We ran MPB, on r²SCAN with the gap of HSE06 on triclinic Ca$_{2}$O$_{10}$Si$_{2}$SnTi (P-1) and found that its minimum wavelength for anomalous GVD in a waveguide is 663 nm. We ran r²SCAN on Cu6AgGa6 (Immm) and found that its density is 8.26 g/cc, its signed distance to the hull of all other phases (positive above) is 45 meV atom⁻¹, its cohesion energy is 3.39 eV/atom and its density of states at the Fermi energy is 0.28 per eV per atom. We ran DD-RSH-CAM with spin-orbit coupling on cubic ordered In$_{1.5}$Ga$_{0.5}$O$_{3}$ (Ia-3) and found that its calculated E$_{gap}$ is 3.82 eV. We ran HSE06 on trigonal GaInSSe (P-3m1) and found that its calculated minimum direct energy gap is 1.70 eV. When wurtz-stannite CdLi$_{2}$S$_{4}$Sn is calculated with r²SCAN, the density is 3.40 g/cc, the signed distance to the hull of all other phases (positive above) is -10 meV atom⁻¹ and the cohesion energy is 3.41 eV/atom. We ran phonons at Γ and the response to a field (r²SCAN+rVV10) on zinc-blende cadmium sulfide (F-43m) (temperature: 900, bands: hse06, carriers: holes, doping: 19) and found that its static dielectric constant ε$_{s}$ (AMSET input) is 8.9 and its effective polar phonon energy is 37 meV. We ran isotropic Eliashberg theory in PBEsol on YIn7 (Fm-3m) and found that its isotropic Eliashberg T$_{c}$ is 1.7 K. We ran a thermal average over PBEsol's bands (fitted to HSE06's) on Zn3BeO4 (I-42m) and found that its electron conductivity effective mass (HSE06) is 0.322 m0.